Computed values

baddeleyite (O2Zr), Hf–Ti complex (Hf_Zr–Ti_Zr), charge -2, spin 1, about C1 symmetry, nucleus: Zr with 7 O at 1.98 to 2.32 Å, 3.93 Å from the atom with the most spin by r2SCAN on HSE06 geometries (remark: not checked against measurements) → e²qQ/h (⁹¹Zr) -32.9 MHz
(OH + H)/Si0.5Ge0.5(100) (one Si–OH and one Ge–H per dimer, alternate sides of the row), etch step (*Ge)2(*GeH)Si(OH) + HF(g) + HF(g) → (*Ge)(*GeH)SiF(OH) + *GeH + HF(g) (HF breaking the Si-Ge back bond, with a second HF as the proton's relay), at the Si atom initially bonded to one O (1.66 Å) and three Ge (2.39, 2.39, 2.46 Å), 2.39 Å bond cleaved, 1.22 nm² surface cell by transition-state theory on RPBE//r2SCAN+rVV10 (remark: r2SCAN+rVV10 missed its lab check on barriers; one random arrangement of the alloy) → log₁₀ of the surface reaction rate constant k (s⁻¹) from the adsorbed state at 25 °C -11.1, log₁₀ of the surface reaction rate constant k (s⁻¹) from the adsorbed state at 250 °C -0.9, log₁₀ of the surface reaction rate constant k (s⁻¹) from the adsorbed state at 600 °C 4.5
reaction AlH(CH3)2* → Al(CH3)2* + H* on Al-terminated RuAl(100) precovered with 1.9 dmbd per nm², 1.61 nm² cell, dmbd: 2,3-dimethylbutadiene by optB88-vdW//rev-vdW-DF2 (remark: the same calculation in rev-vdW-DF2 missed its lab check on clean surfaces' barriers; the program warned about an electronic state) → activation barrier for the back reaction starting from separately adsorbed products 0.87 eV
W at the coincidence interface of Cu(111) with Ti(0001), one solute atom per 0.66 nm², matched at 4:3 surface cells, rotated by 30°, Ti strained by -0.6% and -0.6% by r²SCAN (remark: this method missed its lab check; an idealized interface, with no sites tried inside the Ti; the conductor would break within itself first) → change in ideal work of separation per segregant atom, Rice-Wang thermodynamic model, segregant on the Cu fracture surface (negative if embrittling) 0.89 eV, W_sep(segregated) − W_sep(clean), solute on the Cu free surface 0.21 J/m^2